At the transition-state theory on PBE0-D3(BJ) level, the gas-phase reaction Ge(NiPr2)4 → GeH(NiPr2)3 + iPrN=CMe2 (remark: not checked against measurements) shows a log10 of the high-pressure rate constant in s⁻¹ (200 °C) of -15.1, a log10 of the high-pressure rate constant in s⁻¹ (300 °C) of -10.1 and a log10 of the high-pressure rate constant in s⁻¹ (400 °C) of -6.6.
According to RPBE//r2SCAN+rVV10, the reaction SiH2(g) → SiH2* (addition to dangling bonds; the Si atom bridges the two sites) at neighbouring atoms of two dimers in one row (bare Si and bare Si) on clean Si(001) 2×1 (2.36 nm² cell) (remark: not checked against measurements; a structure isn't fully relaxed; one of the step's bonds has already formed) has an adsorption energy before reaction (negative if bound) of -2.97 eV.